Simulation summary

ωB97M-V with measured sublimation enthalpies gives the reaction Mo((CH3)3CN)2Cl2(g) + chd(g) → Mo(s) + C6H6(g) + 2 CH3C(CH3)NH(g) + C2H4(g) + 2 HCl(g) (chd: 1,3-cyclohexadiene) (remark: this method missed its lab check) a heat of reaction at 298 K (ΔH) of 1.25 eV.
HSE06 (partly with r2SCAN force constants) + T-matrix and Boltzmann transport gives Sn on Si's site in 4H-SiC (P63mc) (4H polytype, hexagonal (h) Si site, neutral, 1e20 defects/cm³) (remark: the same calculation in r2SCAN missed its lab check; from a small supercell, whose images affect the defect strongly) a ⟨τ_ph-def⁻¹⟩ at 2 THz of 1.1 ns⁻¹, a ⟨τ_ph-def⁻¹⟩ at 3 THz of 11 ns⁻¹, a ⟨τ_ph-def⁻¹⟩ at 4 THz of 140 ns⁻¹, a ⟨τ_ph-def⁻¹⟩ at 6 THz of 180 ns⁻¹, a ⟨τ_ph-def⁻¹⟩ at 8 THz of 70 ns⁻¹ and a ⟨τ_ph-def⁻¹⟩ at 12 THz of 68 ns⁻¹.
ωB97M-V/SMD//B3LYP-D4 predicts that the attack of water on Si(OH)₃-OZr(OH)₃ (a cluster representing zirconium silicate) that breaks the Si–O bond in aqueous solution (associative pathway in pure water, 3 extra explicit H2O) (remark: this method missed its lab check; the metal has fewer neighbors than in many solids, so may react far more easily than its film; the metal may hold too few waters; forms with a further bridge, which can be much lower, were left out) has a maximum Gibbs energy rise from the reactants or any minimum to a later transition state at 25 °C of 77.7 kJ/mol and a log10 of the Eyring rate constant per bond (s⁻¹) in pure water at 25 °C of -0.8.
HSE06 on r2SCAN geometries predicts that an O atom (neighbours In at 2.10 Å (which has 5 O), Zn at 2.11 Å (4 O), In at 2.17 Å (6 O), In at 2.25 Å (5 O); 2.44 Å from the defect) at an O vacancy holding two H (charge +1; as two H on metals; the missing O was bonded to 2 In and 1 Zn; nearest metals Zn at 1.8 Å, In at 2.1 Å, In at 2.2 Å, In at 3.2 Å and In at 3.4 Å) in amorphous In-Zn-O with In:Zn = 1:1 (remark: a learned potential made the glass; the structure isn't a minimum in HSE06; this form is never the stable one in HSE06) has a N_s↑ − N_s↓ in the atom's PAW sphere of 0.003 electrons and an atomic p spin population (PAW sphere) of 0.083 electrons.
r²SCAN predicts that interstitial O at the coherent twin boundary on (111) in Ir (Fm-3m) (remark: not checked against measurements) has a segregation energy at the lowest-energy site in the fault (negative = bound) of -0.033 eV.
optB88-vdW//r2SCAN+rVV10 gives the reaction AlCl3 → AlCl2* + Cl* at a full inhibitor layer of (dimethylamino)trimethylsilane (bound by SiMe3(NMe2) → SiC5H14N* + ½ H2; 1.9 per nm²) on clean ruthenium (0001) surface (1.57 nm² supercell) (remark: not checked against measurements; the inhibitors move aside, over an unknown barrier) a ΔE, separated reactants → adsorbed products of -1.85 eV.
r2SCAN+rVV10 gives the reaction Si-O + NH3 → Si-NH2 + H-O of one molecule with one Si-O bond in a-MgSiO₃ (mean of representative bonds, n = 3) (remark: this method missed its lab check on reaction energies; a learned potential made the glass; the search is unsure in glasses with a metal; at some sites the attacked bond doesn't fully break; includes a settling of the glass itself; at some sites it includes a settling of the glass itself) a product-state energy with the free molecule plus empty glass as the zero of energy (negative = more stable) of 1.58 eV.
r2SCAN+rVV10 predicts that a full inhibitor layer of ethanol (bound by EtOH → C2H5O* + ½ H2) on clean tungsten (110) surface (1.48 nm² surface unit cell, packing density 6.7 molecules/nm²) has a work function (WF) of 2.80 eV.
ωB97X-D3(BJ) gives the gas-phase silylation AlCl3 + Si2H6 → Al(SiH3)Cl2 + SiH3Cl an entropy of reaction at 298 K and 1 bar of 22.8 J/(mol K) and a zero-point energy correction to the reaction enthalpy of 0.8 kJ/mol.
RPBE ΔSCF on r2SCAN+rVV10 geometries predicts that a surface Ni atom (bonded to 6 Al and 4 Ni, and to Al of the adsorbate; 0.2 Å below the adsorbate-free surface's top heavy atom; one of 2 alike) beside intact adsorbed AlMe3 on pristine NiAl(110) (coverage = 1.08/nm2) (remark: its lab check passed, but had no case like this) has a Ni 2p3/2 binding energy (referenced to the Fermi level, calibrated to one measured line) of 852.57 eV and a XPS chemical shift of Ni 2p3/2 from the substrate component of -0.30 eV.
B2GP-PLYP-D3(BJ)//ωB97X-D3(BJ) gives dissociative electron capture by gaseous C₅F₁₀O to form the CF₃CFC(O)CF₃⁻ anion and neutral CF₃ (parent molecule: perfluoro(3-methyl-2-butanone)) (remark: not checked against measurements) a thermodynamic energy threshold E_thr at 0 K of 0.02 eV.
r²SCAN predicts that an O atom (neighbours In at 2.09 Å (which has 4 O), In at 2.11 Å (5 O), Zn at 2.16 Å (4 O), In at 2.25 Å (6 O); 3.73 Å from the defect) at an O vacancy holding one H (charge 0; as H on metal; the missing O was bonded to 1 In and 2 Zn; nearest metals Zn at 1.8 Å, Zn at 1.8 Å, In at 2.6 Å, Ga at 3.3 Å and Ga at 3.7 Å) in amorphous In-Ga-Zn oxide (In:Ga:Zn = 1:2:1) (remark: a learned potential made the glass; this form is never the stable one in HSE06) has a N_s↑ − N_s↓ in the atom's PAW sphere of 0.007 electrons and an atomic p spin population (PAW sphere) of 0.063 electrons.
transition-state theory on rev-vdW-DF2//r2SCAN+rVV10 predicts that (benzene)(1,3-cyclohexadiene)ruthenium adsorbed on (3 NH₂ + 1 NH₃) per 4 top Al atoms on AlN(0001) (10 Pa gas pressure, 1.00 nm² cell) (remark: not checked against measurements; the polar slab has an unscreened field) has a log10 θ_mol,eq (fractional, non-reactive) at 250 °C of -9.0.
r2SCAN+rVV10 gives the TiN/o-Hf₀.₅Zr₀.₅O₂/TiN stack in short circuit ((001)-oriented Pca2_1 film, Ti-terminated (111) electrodes) (8 cation planes thick, ordered alloy, rock-salt TiN strained to fit the film, abrupt single-domain model, polarization counted from cubic fluorite, with 1/2 O removed for each outermost cation at its top interface, polarized away from the top interface) (remark: not checked against measurements; the film became distorted at an interface) an internal electric field along the film normal (positive along the polarization) of -3.0 MV/cm.
r2SCAN+rVV10//rev-vdW-DF2 gives hexagonal nickel nitride (remark: not checked against measurements) an enthalpy of formation at 298 K from solid Ni and N₂ gas at 1 bar (harmonic approximation) of -0.002 eV/atom.
r²SCAN gives an O atom (bonded to 1 In, 1 Ga and 1 Zn; 3.30 Å from the defect) at an O vacancy holding one H (charge -1; as H on metal; the missing O was bonded to 2 In and 1 Zn; nearest metals Zn at 1.7 Å, In at 1.7 Å, In at 2.3 Å, Zn at 3.2 Å and In at 3.3 Å) in amorphous InGaZnO4 of low density (5.53 g/cm³) (remark: not checked against measurements; a learned potential made the glass; metals trap two of the electrons, and in HSE06 such forms are almost never as stable as charge +1; without the cell's charged background, about 0.2 eV higher per unit of positive charge; with the core hole its sign may differ) an O 1s XPS binding energy shift (initial-state approximation) referenced to the mean of all O sites in the defect-free film of -0.31 eV and a change in the atom's initial-state O 1s binding energy on introducing the defect of -0.13 eV.
PBEsol + Boltzmann transport with a constant relaxation time predicts that tetragonal KAu₄Sn₂ (I-4c2, tetragonal) (r2SCAN-optimized geometry) (remark: the same calculation in r2SCAN missed its lab check on Hall coefficients for a constant mean free path) has a low-field Hall coefficient R_0 for H ∥ a at T = 295 K of -4.80 ×10⁻¹⁰ m³/C, a normal Hall coefficient at 295 K in a weak magnetic field parallel to c (negative for n-type conduction) of 11.6 ×10⁻¹⁰ m³/C and a directionally averaged low-field Hall coefficient R_0 at T = 295 K of 0.679 ×10⁻¹⁰ m³/C.
r²SCAN predicts that polar orthorhombic HfO₂ (space group Pca2_1) with 12.5% of the cations replaced by Gd and 12.5% by Nb (fully relaxed, one Hf₂₄Gd₄Nb₄O₆₄ special quasirandom structure (SQS), single-domain, x_1 along the long axis and x_3 along P, with P referenced to fluorite) (remark: not checked against measurements) has an e33 of -1.80 C/m², an e31 of -2.70 C/m², an e32 of -1.91 C/m², an e15 of -0.42 C/m² and an e24 of 0.78 C/m².
ωB97M-V//PBE0-D3(BJ) predicts that gaseous PH has an electronic ground-state spin multiplicity of 3.
a collision-limit estimate on r2SCAN-D4//PBE0-D3(BJ) gives the gas-phase reaction PCl2Br → PCl2 + Br (remark: not checked against measurements) a log10(k∞,max/s⁻¹) at 200 °C of -11.5, a log10(k∞,max/s⁻¹) at 300 °C of -6.7 and a log10(k∞,max/s⁻¹) at 400 °C of -3.3.
LDA on r2SCAN+rVV10 geometries predicts that a (100)-cut slab of alpha-PbO₂-type TiO₂ (Pbcn) with 2 cationic layers and vacuum on both sides (indices in the a, b, c = 4.5, 5.5, 4.9 Å setting, adsorbate-free) (remark: not checked against measurements; these methods wrongly put other TiO2 phases below rutile) has a relative energy of the corresponding bulk phase (bulk rutile, P42/mnm, taken as zero) of -28.2 meV per cation.
HSE predicts that near-interfacial V_O in model 2 of an amorphous SiO₂/InGaZnO₄ bilayer, both layers amorphous (interface 2, depth 4.4 Å into a-SiO₂, 2 silicon neighbors) (remark: one site in one model; a metastable level; this method missed its lab check) has a (+1/0) charge transition level above the VBM of amorphous InGaZnO₄ of 0.51 eV, a thermodynamic transition level (+1/0), energy below the conduction band minimum of amorphous InGaZnO₄ of 2.11 eV, a (+1/0) charge transition level above the VBM of amorphous SiO₂ of 1.48 eV and a thermodynamic transition level (+1/0), energy below the conduction band minimum of amorphous SiO₂ of 5.99 eV.
unimolecular rate theory on ωB97M(2)//PBE0-D3(BJ) gives gaseous HiPr-amd (10 Pa in 100 Pa of N2, HiPr-amd: N,N'-diisopropylacetamidine) (remark: the same calculation in ωB97M-V missed its lab check on main-group rates; faster routes may be missing) a log10(total rate constant/s⁻¹) for single-step unimolecular thermal decomposition at 100 °C of -19.7, a log10(total rate constant/s⁻¹) for single-step unimolecular thermal decomposition at 200 °C of -12.8, a log10(total rate constant/s⁻¹) for single-step unimolecular thermal decomposition at 300 °C of -8.3, a log10(total rate constant/s⁻¹) for single-step unimolecular thermal decomposition at 400 °C of -4.7 and a temperature at which the overall one-step unimolecular dissociation rate reaches 0.01 s⁻¹ of 485 °C.
TASK on r2SCAN geometries predicts that crystalline InGaZnO₄ (R3m) containing 7.7×10²⁰ cm⁻³ of substitutional Hf on 6.25% of the Zn positions (Ga/Zn layer-ordered crystal, periodic neutral dopants, pristine r2SCAN cell, no SOC) (remark: not checked against measurements) has a Fermi energy above the conduction band edge for jellium doping of the pure host to the same electron density of 1.341 eV.